{"compound": "GeSb2S2Te2", "system": "Sn-for-Sb substitution (Sn(Sb)) (site 1 of 2) in a sheet, Sn doping level: 25%", "method": "DFT (PBEsol)", "remark": "doubtful", "WF [eV]": 4.8}
{"compound": "ordered AlP0.2As0.6Sb0.2", "space_group": "R3m", "system": "(11-20) surface, 4.1 Å thick layer", "method": "DFT (PBE)", "E_vac − E_VBM [eV]": 5.6}
{"compound": "ordered Si0.5Sn0.5", "space_group": "P3m1", "system": "(11-20) surface, 8.5 Å slab, dangling bonds saturated with H", "method": "r2SCAN meta-GGA", "electron affinity χ [eV]": 3.3}
{"compound": "ordered Cd0.5Zn0.5Te", "space_group": "P3m1", "system": "neutral Cd vacancy (V(Cd)), simulation box of 36 atoms", "method": "r2SCAN meta-GGA", "theoretical maximum gap around the Fermi energy [eV]": 1.382, "theoretical HOMO-LUMO gap [eV]": 0.000}
{"compound": "cubic AlP", "system": "Ga-for-Al substitution (Ga(Al)), sublattice concentration 1/16", "method": "PET-MAD-S 1.6 (machine-learned potential)", "substitution energy E_sub [eV]": 0.4}
{"compound": "RhIr3", "space_group": "I4/mmm", "method": "DFT (PBEsol)", "a [angstrom]": 3.818, "lattice parameter c [angstrom]": 7.641}
{"compound": "NbHfO4", "space_group": "I41/a", "system": "(001) surface, 7.8 Å thick layer", "method": "WC", "WF [eV]": 3.7}
{"compound": "Bi2S3", "system": "P substituting for S (3-fold site) in a sheet, 16.7% P", "method": "DFT (PBEsol)", "distance between the outermost atomic planes [angstrom]": 6.739, "average distance from the impurity site to the 3 nearest atoms [angstrom]": 2.696, "relative variation of the area per atom [%]": -1.460}
{"compound": "PbGeSSe", "space_group": "Pmn21", "system": "(100) surface, 8.0 Å thick layer", "method": "DFT (PBEsol)", "theoretical band gap [eV]": 0.8}
{"compound": "GaInBP3", "space_group": "P3m1", "system": "(11-20) surface, 5.6 Å thick layer", "method": "PET-OMat-S (machine-learned potential)", "surface energy per unit area [J/m2]": 0.4}
{"compound": "Os2CsO6", "space_group": "I41/amd", "system": "N-for-O substitution (N(O)), sublattice concentration 1/24", "method": "MACE-MPA-0 (machine-learned potential)", "substitution energy E_sub [eV]": 2.1}
{"compound": "CoIr", "space_group": "R-3m", "system": "(11-20) surface, 6.5 Å thick layer", "method": "DFT (PBE)", "WF [eV]": 4.3}
{"compound": "NbWO4", "system": "(100) film, about 10 Å thick ({110} on the underlying tetragonal axes), with S for the outermost O", "method": "r2SCAN meta-GGA", "WF [eV]": 5.0}
{"compound": "Al3GaIn2P6", "space_group": "P31m", "method": "GFN1-xTB (tight binding)", "G_Hill [GPa]": 32.54, "VRH Young's modulus [GPa]": 84.53, "frequency of the highest optical mode at Γ in the computed cell [1/cm]": 366.2, "mixing energy relative to GaAlP2 and InAlP2 in the P3m1 structure [meV/atom]": -38.68, "Voigt-Reuss-Hill Poisson ratio ν_VRH": 0.299, "Vickers hardness predicted by an empirical model [GPa]": 4.914}
{"compound": "InAlO3", "space_group": "P63/mmc", "method": "HSE06@PBE", "theoretical band gap [eV]": 4.0}
{"compound": "In2PSb", "space_group": "Cm", "method": "DFT (PBEsol)", "remark": "doubtful: it includes the strain energy of another functional's geometry", "ΔEf [eV per atom]": -0.1}
{"compound": "WTiSi4", "space_group": "F222", "system": "neutral Si vacancy (V(Si)) (next to 5 Si, 3 Ti and 2 W), simulation box of 36 atoms", "method": "r2SCAN meta-GGA", "avg. 1NN radial relaxation around the defect (+ outward, − inward) [angstrom]": -0.040, "maximum change in position of a host atom [angstrom]": 0.151}
{"compound": "TaV2AsS6", "space_group": "Cm", "system": "sheet, 2 monolayers", "method": "PBE+D3(BJ)", "remark": "doubtful", "WF [eV]": 3.6}
{"compound": "SnMg3", "system": "(0001) film, thickness ≈ 10 Å", "method": "DFT (PBEsol)", "WF [eV]": 3.7}
{"compound": "CdSc3", "space_group": "P63/mmc", "system": "(0001) surface, 10.4 Å thick layer", "method": "DFT (PBE)", "WF [eV]": 3.7}
{"compound": "CuAl", "space_group": "Pmmn", "system": "(001) surface, 15.5 Å thick layer", "method": "PET-OMat-S (machine-learned potential)", "surface energy per unit area [J/m2]": 1.3}
{"compound": "ordered Ta0.5Nb0.5WMo", "space_group": "Amm2", "method": "SevenNet-l3i5 (machine-learned potential)", "compression modulus [GPa]": 255}
{"compound": "ScBiSe2Te", "space_group": "R3m", "method": "PBE+D3(BJ)", "a [angstrom]": 4.040, "lattice parameter c [angstrom]": 28.91, "volumetric mass density [g/cm³]": 6.576, "average nearest-neighbor distance [angstrom]": 2.823, "average spacing between neighboring layers [angstrom]": 9.636}
{"compound": "Ta9FeCoS6", "space_group": "P-6", "method": "DFT (PBE)", "remark": "doubtful", "ΔEf [eV per atom]": -0.7}